First-principles data

We ran r²SCAN on an As-for-P substitution in hexagonal Cu3P (substituted fraction x = 1/6) and found that its unit-cell edge length a is 6.943 Å, its cell length c is 7.177 Å, its average distance from the impurity site to the 8 nearest atoms is 2.460 Å and its volume change per atom is 1.588 %.

When a Hf-for-Bi substitution (3-fold site) in smirnite (Bi2TeO5) (substituted fraction x = 1/8) is calculated with r²SCAN+D3(BJ), the unit-cell edge length a is 11.17 Å, the lattice parameter b is 16.22 Å, the cell length c is 5.490 Å and the volume change per atom is -5.175 %.

We ran r²SCAN on La2PdAs (space group Cmcm) and found that its unit-cell edge length a is 4.197 Å, its lattice parameter b is 24.27 Å and its cell length c is 4.409 Å.

When Hf substituting for La (next to 1 Bi, 2 Ge and 3 Te) in La4GeBiTe2 (space group P2/m) (1 in 16) is calculated with GGA-PBEsol, the unit-cell edge length a is 7.765 Å, the lattice parameter b is 4.475 Å, the cell length c is 7.812 Å, the average distance from the impurity site to the 6 nearest atoms is 3.008 Å and the volume change per atom is -2.037 %.

We ran r²SCAN on a Ti-for-Pt substitution in CaF2-type PtAl2 (substituted fraction x = 1/8) and found that its unit-cell edge length a is 5.958 Å, its average distance from the impurity site to the 8 nearest atoms is 2.730 Å and its volume change per atom is 2.756 %.

We ran r²SCAN+D3(BJ) on an As-for-S substitution (next to 3 Mo) in TiMo3S2Se6 (space group Cm) (substituted fraction x = 1/4) and found that its unit-cell edge length a is 25.64 Å, its lattice parameter b is 3.324 Å, its cell length c is 5.777 Å, its average distance from the impurity site to the 3 nearest atoms is 2.512 Å and its volume change per atom is 0.065 %.

We ran r²SCAN on Rb2PBr5 (space group I4mm) and found that its unit-cell edge length a is 7.823 Å, its cell length c is 9.358 Å, its crystal density is 3.487 g/cm3, its mean NN distance is 2.765 Å and its shortest interatomic contact is 2.242 Å.

When ZrAuGa2 (space group P4/mmm) is calculated with r²SCAN, the unit-cell edge length a is 4.192 Å and the cell length c is 3.972 Å.

We ran r²SCAN on CaLa2SnO (space group P4/mmm) and found that its unit-cell edge length a is 5.078 Å and its cell length c is 4.838 Å.

We ran r²SCAN on a Pb-for-In substitution (site 1 of 2) in Y3Sc3In2N8 (space group Pm) (substituted fraction x = 1/4) and found that its unit-cell edge length a is 6.652 Å, its lattice parameter b is 3.337 Å, its cell length c is 10.04 Å, its average distance from the impurity site to the 6 nearest atoms is 2.490 Å and its volume change per atom is 1.656 %.

When a Li-for-Ga substitution in wolframite-type GaTaO4 (space group P2/c) (substituted fraction x = 1/4) is calculated with r²SCAN, the unit-cell edge length a is 4.577 Å, the lattice parameter b is 5.666 Å, the cell length c is 4.998 Å, the average distance from the impurity site to the 6 nearest atoms is 2.099 Å and the volume change per atom is 1.897 %.

When Re substituting for Mg in Mg2C3 (space group Pnnm) (6.25% Re) is calculated with r²SCAN, the unit-cell edge length a is 5.254 Å, the lattice parameter b is 6.440 Å, the cell length c is 3.677 Å, the average distance from the impurity site to the 5 nearest atoms is 2.098 Å and the volume change per atom is -0.679 %.

We ran r²SCAN on SrAuAg (space group P-6m2) and found that its unit-cell edge length a is 4.762 Å, its cell length c is 3.951 Å, its crystal density is 8.398 g/cm3, its mean NN distance is 2.962 Å and its shortest interatomic contact is 2.749 Å.

We ran GGA-PBEsol on a (100) film of Y2IrSi2 (about 13 Å thick (on the ordered crystal's own axes)) and found that its unit-cell edge length a is 4.435 Å, its lattice parameter b is 6.448 Å, its mean NN distance is 2.638 Å and its geometric thickness (center to center of the outermost atoms) is 11.88 Å.

When Au substituting for Zn (site 2 of 2) in Zn3V2O8 (space group Cmce) (1 in 6) is calculated with HSE, the unit-cell edge length a is 6.105 Å, the lattice parameter b is 11.58 Å, the cell length c is 8.528 Å, the average distance from the impurity site to the 6 nearest atoms is 2.285 Å and the volume change per atom is 3.585 %.

We ran r²SCAN on Ge substituting for S (3-fold site) in chalcostibite CuSbS2 (space group Pnma) (1 in 16) and found that its unit-cell edge length a is 6.120 Å, its lattice parameter b is 3.759 Å, its cell length c is 14.62 Å, its average distance from the impurity site to the 3 nearest atoms is 2.512 Å and its volume change per atom is 0.122 %.

When a two-dimensional structure of Mn2GeI6 is calculated with r²SCAN, the unit-cell edge length a is 7.278 Å and the geometric thickness (center to center of the outermost atoms) is 3.345 Å.

We ran HSE on a Fe-for-Ru substitution in Y5Ru2O12 (space group C2/m) (substituted fraction x = 1/4) and found that its unit-cell edge length a is 12.21 Å, its lattice parameter b is 5.789 Å, its cell length c is 7.269 Å, its average distance from the impurity site to the 6 nearest atoms is 1.932 Å and its volume change per atom is -0.592 %.

When trirutile NiTa2O6 is calculated with r²SCAN, the unit-cell edge length a is 4.728 Å and the cell length c is 9.084 Å. Experimentally, it has a = 4.722, c = 9.15 Å (trirutile).

When SrHgSn (space group P6_3mc) is calculated with GGA-PBEsol, the unit-cell edge length a is 4.918 Å, the cell length c is 8.003 Å, the crystal density is 8.063 g/cm3, the mean NN distance is 3.034 Å and the shortest interatomic contact is 2.924 Å.

When CrGaAl2 (space group I4/mmm) is calculated with r²SCAN, the unit-cell edge length a is 3.791 Å and the cell length c is 8.142 Å.

When Sr3Au2Sn2 (space group C2/m) is calculated with r²SCAN, the unit-cell edge length a is 11.92 Å, the lattice parameter b is 4.753 Å and the cell length c is 8.081 Å.

We ran r²SCAN on Cd6STe5 (space group P3m1) and found that its unit-cell edge length a is 4.557 Å and its cell length c is 22.37 Å.

We ran r²SCAN on BaIr4Ge6 (space group I-42m) and found that its unit-cell edge length a is 6.752 Å and its cell length c is 8.975 Å.

We ran r²SCAN on Pt8Sb (space group I4/mmm) and found that its unit-cell edge length a is 8.426 Å and its cell length c is 4.002 Å.

When CdHg2SeTe2 (space group Cm) is calculated with GGA-PBEsol, the unit-cell edge length a is 7.790 Å, the lattice parameter b is 13.49 Å and the cell length c is 7.384 Å.

When a slab cut parallel to the (100) plane of BaRhPdSb2 (approximately 9 Å thick, indexed in the unit cell of the ordered structure) is calculated with GGA-PBEsol, the unit-cell edge length a is 4.695 Å, the lattice parameter b is 10.44 Å, the mean NN distance is 2.735 Å and the geometric thickness (center to center of the outermost atoms) is 7.309 Å.

We ran r²SCAN on a Sn-for-Ge substitution in Ba4Zn3Ge (space group Pmm2) (substituted fraction x = 1/4) and found that its unit-cell edge length a is 4.630 Å, its lattice parameter b is 5.233 Å, its cell length c is 11.48 Å, its average distance from the impurity site to the 2 nearest atoms is 2.732 Å and its volume change per atom is 1.623 %.

We ran r²SCAN on a Fe-for-Al substitution in Ca3AlO (space group Pm-3m) (doped with 12.5% iron) and found that its unit-cell edge length a is 4.825 Å and its volume change per atom is 0.096 %.

When a Cd-for-Mn substitution (site 1 of 2) in MnNi5 (space group Fmmm) (substituted fraction x = 1/8) is calculated with r²SCAN (remark: doubtful), the unit-cell edge length a is 5.040 Å, the lattice parameter b is 5.041 Å, the cell length c is 20.87 Å, the average distance from the impurity site to the 12 nearest atoms is 2.605 Å and the volume change per atom is 1.242 %.

When a F-for-O substitution (site 3 of 4) in BaGa4O7 (space group C2/c) (substituted fraction x = 1/14) is calculated with r²SCAN, the unit-cell edge length a is 13.86 Å, the lattice parameter b is 9.431 Å, the cell length c is 5.837 Å, the average distance from the impurity site to the 2 nearest atoms is 1.967 Å and the volume change per atom is 2.557 %.

We ran r²SCAN on an Al-for-In substitution (site 1 of 8) in ordered InP0.75Sb0.25 (space group P1) (substituted fraction x = 1/16) and found that its unit-cell edge length a is 4.258 Å, its lattice parameter b is 7.390 Å, its cell length c is 14.62 Å, its average distance from the impurity site to the 4 nearest atoms is 2.457 Å and its volume change per atom is -1.432 %.